According to r2SCAN on r2SCAN+rVV10 geometries, a surface Ge atom (bonded to 3 Ge, and to Si of the adsorbate; 0.5 Å below the adsorbate-free surface's top heavy atom; one of 2 alike) beside the adsorbed product of the step Si2Cl6 → SiCl3* + SiCl3* (SiCl3 = trichlorosilyl) on clean Ge(100)-p(2×2) surface with asymmetric dimers (coverage 0.78 per nm²) (remark: the product may have lower forms) has a Ge Bader charge (ground state) of -0.06 e, a Ge Bader charge (core-hole state, incl. hole charge) of -0.53 e and a full span of initial-state Ge 3d5/2 XPS shifts within the set of like atoms (highest − lowest) of 0.19 eV.

According to r2SCAN meta-GGA, germanium replacing carbon (Ge_C) in tungsten carbide (space group P-6m2) has a net Bader charge of germanium of -0.47 e, a Ge site moment, m(Ge) of 0 μ_B, a relaxation volume of 11.5 Å3, a shortest Ge-W interatomic distance of 2.34 Å and a shortest Ge-C interatomic distance of 2.85 Å.

According to r2SCAN meta-GGA, Ge substituting for Ir in amorphous Ir45Ta55 (mean over sites) (remark: a learned potential made the glass) has a Q_B(Ge) of -0.30 e, a Bader volume of Ge of 15.4 Å3, a m_Ge of 0 μ_B and a d_min(Ge–X), X = any neighbouring atom of 2.53 Å.